{"formula": "polar orthorhombic (Pca21) Hf0.25Zr0.75O2 with Ce on 3.12% of the cation sites", "case": "stress-free, one quasi-random Zr24Hf7CeO64 cell, uniform polarization reversal with the polar and spacer layers swapping roles", "xc": "r²SCAN+rVV10", "remark": "this method missed its lab check; another path to the same state is lower; real films switch at far lower fields", "intrinsic Ec from the steepest slope of the path (forward) [MV/cm]": 16.1, "intrinsic coercive field for backward switching, from the steepest slope of the energy path [MV/cm]": 16.0}
{"formula": "layered Sr-doped Pca2₁ ZrO2, Sr on 6.25% of cation sites filling adjacent cation planes ⊥ b in turn, with compensating vacancies on 3.12% of O sites", "case": "uniform P → −P switching, O through the cation planes via Pbcm, unstressed Zr30Sr2O62 cell", "xc": "PBEsol", "remark": "the same calculation in r2SCAN+rVV10 missed its lab check; real films switch at far lower fields", "intrinsic Ec from the steepest slope of the path (forward) [MV/cm]": 18.0, "intrinsic coercive field for backward switching, from the steepest slope of the energy path [MV/cm]": 18.1}
{"formula": "polar orthorhombic (space group No. 29) ZrO2 with Ge on 6.25% of cation sites and uncompensated V_O on 1.56% of the O sublattice", "case": "0 GPa, one Zr30Ge2O63 quasirandom supercell, spatially uniform +P to −P switching, cross-plane oxygen motion through Pbcm", "xc": "r²SCAN", "remark": "the same calculation in r2SCAN+rVV10 missed its lab check; real films switch at far lower fields", "intrinsic Ec from the steepest slope of the path (forward) [MV/cm]": 14.9, "intrinsic coercive field for backward switching, from the steepest slope of the energy path [MV/cm]": 15.6}
{"formula": "polar orthorhombic HfO2 doped with 25% Zr (cation-site basis), dopant-ordered by filling adjacent cation planes perpendicular to the Pca2_1 c axis in turn", "case": "stress-free Hf24Zr8O64 supercell, uniform polarization switching with interchange of the polar and nonpolar layers", "xc": "LDA", "remark": "the same calculation in r2SCAN+rVV10 missed its lab check; another path to the same state is lower; real films switch at far lower fields", "intrinsic Ec from the steepest slope of the path (forward) [MV/cm]": 22.0, "intrinsic coercive field for backward switching, from the steepest slope of the energy path [MV/cm]": 22.0}
{"formula": "wurtzite AlN with Mg on 25% of the cation sites and Ta on 12.5% of the cation sites", "case": "(0001) film at +2% biaxial strain, one quasi-random Al30Mg12Ta6N48 cell, uniform polarization reversal through the layered hexagonal structure", "xc": "PBEsol", "remark": "the same calculation in r2SCAN+rVV10 missed its lab check; real films switch at far lower fields", "intrinsic Ec from the steepest slope of the path (forward) [MV/cm]": 8.9, "intrinsic coercive field for backward switching, from the steepest slope of the energy path [MV/cm]": 8.0}
{"formula": "polar orthorhombic (Pca21) HfO2 with Dy on 12.5% of the cation sites and compensating vacancies on 3.12% of the O sites", "case": "stress-free, one quasi-random Hf28Dy4O62 cell, uniform polarization reversal with oxygen crossing the cation planes, through Pbcm", "xc": "r²SCAN", "remark": "the same calculation in r2SCAN+rVV10 missed its lab check; real films switch at far lower fields", "intrinsic Ec from the steepest slope of the path (forward) [MV/cm]": 23.7, "intrinsic coercive field for backward switching, from the steepest slope of the energy path [MV/cm]": 30.8}
{"formula": "HfO2 (polar orthorhombic Pca2₁) doped with Al on 6.25% of the cation sublattice and charge-balanced by vacancies on 1.56% of O sites", "case": "(111) film, +1% biaxial strain, Hf30Al2O63 SQS cell, homogeneous polarization switching via the tetragonal phase", "xc": "PBEsol", "remark": "the same calculation in r2SCAN+rVV10 missed its lab check; the tetragonal structure is distorted; real films switch at far lower fields", "intrinsic Ec from the steepest slope of the path (forward) [MV/cm]": 11.2, "intrinsic coercive field for backward switching, from the steepest slope of the energy path [MV/cm]": 7.8}
{"formula": "wurtzite AlN containing 8.33 at.% scandium relative to total cations", "case": "(0001) film, -2% biaxial strain, Al44Sc4N48 SQS cell, homogeneous polarization switching via the h-BN-like structure", "xc": "LDA", "remark": "the same calculation in r2SCAN+rVV10 missed its lab check; real films switch at far lower fields", "intrinsic Ec from the steepest slope of the path (forward) [MV/cm]": 42.3, "intrinsic coercive field for backward switching, from the steepest slope of the energy path [MV/cm]": 42.5}